Computed values

At the HSE06 level, an ultrathin sheet of BiSbSTe₂ (two layers, parallel, Te over Te) shows a theoretical lowest direct bandgap of 0.921 eV.

According to PBE0@PBE, an ultrathin sheet of Si₃H (two layers, parallel, H over Si) has a theoretical lowest direct bandgap of 2.740 eV.